{"formula": "rhombohedral SnSi7GeC7", "sg": "R3m, #160", "xc": "RPBE", "remark": "doubtful: it includes the strain energy of another functional's geometry", "mixing enthalpy with respect to I-4m2 SnSi7Ge8 and I-4m2 SnSi7C8 [meV per atom]": 283.7}
{"formula": "monoclinic SnSi7Ge3C5", "sg": "Cm, #8", "xc": "LDA", "remark": "doubtful: the cell and its end members may not have kept one structure", "mixing enthalpy with respect to I-4m2 SnSi7Ge8 and I-4m2 SnSi7C8 [meV per atom]": 417.2}